According to r2SCAN, F_O in a-InGaZnO₄ (O site originally coordinated by Ga (1.91 Å) and three In (2.14, 2.26 and 2.33 Å)) (remark: a learned potential made the glass; not checked against measurements; one site in one model) has an incorporation energy of ½F₂ into the O vacancy (initial charge 0, final charge +1, Fermi energy at the CBM, negative if exothermic) of -5.40 eV and an incorporation energy of ½F₂ into the O vacancy (initial charge +2, final charge +1, Fermi energy at the CBM, negative if exothermic) of -4.86 eV.